Calculated properties

Formula  Symmetry  System  measured  Functional  Result
B11 CuTi  -  (1 1 0) surface plane, film thickness 6.6 Å  -  GGA-PBE  mean distance to the nearest neighbour 2.559 Å; distance between the film's outermost nuclei 4.377 Å; shortest distance between two atoms 2.539 Å
Mo4Ta  I4/m, #87  -  -  PET-OMAD-S (machine-learned potential)  volume 15.7 Å³/atom
theta-Al2O3  C2/m, #12  (0 0 1) surface plane, film thickness 10.9 Å  Al2O3 (phase not stated): mean surface energy = 0.905 J/m² (face)  PET-OMAD-S (machine-learned potential)  surface energy 1.66 J/m2
InGaNAs  P3m1  -  -  GGA-PBEsol  density of states within about 0.2 eV of the Fermi level 0.327 states/eV per atom; mean Fermi velocity 4.273 10⁵ m/s